Computed values

formula, symmetry, case, functional, remark, result, lab value
Ca3SbBr3, "Pm-3m, #221", -, MGGAC, -, electron effective mass 0.44 m_e, -
MgSnN2, I-42d, +2% uniaxial strain along [100], GGA-PBEsol, -, volume 14.0 Å³/atom, -
intermetallic Ni3In2Sn, "P6/mmm, #191", -, GGA-PBEsol, -, "resistivity times mean free path, ρλ (in the basal plane) 16.81 10⁻¹⁶ Ω m²; resistivity times mean free path, ρλ (along c) 7.152 10⁻¹⁶ Ω m²; Poisson's ratio (Hill average) 0.306; longitudinal speed of sound in a polycrystal 4.781 km/s; transverse speed of sound in a polycrystal 2.527 km/s; elastic Debye temperature 328.9 K", -
Zr6ScGa2P3 (zirconium scandium gallium phosphide), "C2/m, #12", -, HSE, -, bulk modulus 98 GPa, -
ilmenite-type lithium metaniobate, -, (11-20) in-plane biaxial strain of +2%, CHGNet 0.3.0 (machine-learned potential), -, lowest optical phonon at the zone centre (negative if imaginary) 72.35 cm⁻¹, -
GaAl4AsSb4, R3m, -3% biaxial strain in the (0001) plane, HISS, -, volume 26.4 Å³/atom, -
Pd2NiSn, Fm-3m, -, GGA-PBEsol, doubtful: the cell is unstable against strain in DFT, elastic constant C11 167.4 GPa; elastic constant C12 185.9 GPa; elastic constant C44 93.42 GPa, -
Cs2Ag2HfSe4 (cesium silver hafnium selenide), "C222, #21", -, MACE-MPA-0 (machine-learned potential), -, shear modulus (Hill average) 11.46 GPa; Young's modulus (Hill average) 28.91 GPa; Poisson's ratio (Hill average) 0.261; longitudinal speed of sound in a polycrystal 2.560 km/s; transverse speed of sound in a polycrystal 1.456 km/s; elastic Debye temperature 149.8 K, -
intermetallic V3W, "Cmcm, #63", -, HSE, -, volume 13.7 Å³/atom, -
Be6S5O, "P31m, #157", -, HSE, -, highest zone-centre vibration of the computed cell 683.0 cm⁻¹; energy of mixing from BeO and BeS in the P63mc structure 104.4 meV/atom, -
Cs2TeF4Cl2, "I4/mmm, #139", -, TPSS, doubtful, electron effective mass 1.97 m_e, -
intermetallic CrNi4, "I4/m, #87", lattice fixed to that of WNi4, r²SCAN, -, density of states within about 0.2 eV of the Fermi level 1.313 states/eV per atom, -
Ga2CaSe2Te2, "Cccm, #66", -, HISS, -, computed band gap 2.09 eV, -
Cu2CdSiSe4, Pmn21, -, GGA-PBEsol, without LO-TO splitting, highest zone-center phonon 406 cm-1, -
Al2La2O2Se3S, "Pmc2_1, #26", -, r2SCAN+D3(BJ), -, hole mass (harmonic mean over directions) 0.525 m_e, -
LaFe2C2 (lanthanum iron carbide), "I4/mmm, #139", (001) in-plane biaxial strain of +1.5%, HSE, -, "density of states within about 0.2 eV of the Fermi level 0.310 states/eV per atom; energy relative to the unstrained cell 7.020 meV/atom; mean in-plane stress, positive in tension 6.268 GPa", -
B2 cobalt monoaluminide, -, -, LDA, -, computed band gap 0.00 eV, "band gap = 0 eV (metallic, no gap)"
RbIBr2, P63/mmc, -, r²SCAN, -, electron effective mass 0.90 m_e, -
SnTi2CaSrO8, "Cm, #8", -, rigid-ion Morse (force field), -, volume 13.7 Å³/atom, -
intermetallic Ca4AgZn, "P4/mmm, #123", -, SG4, -, density of states within about 0.2 eV of the Fermi level 0.932 states/eV per atom, -
SrGaP (strontium gallium phosphide), "P4/nmm, #129", -, r²SCAN, without LO-TO splitting, highest zone-center phonon 391 cm-1, -
intermetallic WMo3, "Immm, #71", -, LDA, -, density of states within about 0.2 eV of the Fermi level 0.576 states/eV per atom; mean Fermi velocity 7.124 10⁵ m/s, -
In2BrCl, "Pm, #6", -, GGA-PBEsol, -, density 4.937 g/cm³; mean distance to the nearest neighbour 2.897 Å; mean distance from Cl to its 5 nearest neighbours 3.108 Å; mean distance from Br to its 5 nearest neighbours 3.118 Å, -
MgCd5S6 (magnesium cadmium sulfide), "P3m1, #156", -, GGA-PBEsol, -, volume 24.4 Å³/atom, -
intermetallic Ti3WRu4, "Pmmm, #47", -, r²SCAN, -, density 10.46 g/cm³; mean distance to the nearest neighbour 2.652 Å; lattice constant a 3.047 Å; lattice constant b 4.365 Å; lattice constant c 8.731 Å; mean distance from the W site to its 8 nearest neighbours 2.673 Å, -
CrIrTe, Cmcm, -, vdW-DF2, -, density of states within about 0.2 eV of the Fermi level 0.419 states/eV per atom, -
Gd3GaO (gadolinium gallium oxide), "Pm-3m, #221", "ε_[001] = -1.2%, uniaxial", HSE12s, not the ground state, magnetic moment 4.51 μB/atom, -
CdHgZn2Te2Se2, Cm, -, HSE, -, mean distance from Te to its 4 nearest neighbours 2.713 Å; mean distance from Se to its 4 nearest neighbours 2.615 Å, -
FeCuP (iron copper phosphide), "P4/nmm, #129", -, r2SCAN+SOC, -, computed band gap 0.00 eV, -
BaLaNi2P2 (barium lanthanum nickel phosphide), "P-3m1, #164", -, TPSS, doubtful: it includes the strain energy of another functional's geometry, formation energy -0.98 eV/atom, -
Fe3Al2Ge (iron aluminum germanide), "P-3m1, #164", lattice fixed to that of Fe3Al2Si, GGA-PBEsol, -, density of states within about 0.2 eV of the Fermi level 0.905 states/eV per atom; spin polarisation near the Fermi level -35.52 %; largest spin moment on one atom 0.354 μB, -
Ga2Na2OSe3, "C2, #5", "ε_[010] = +0.5%, uniaxial", PET-OMat-S (machine-learned potential), -, volume 23.3 Å³/atom, -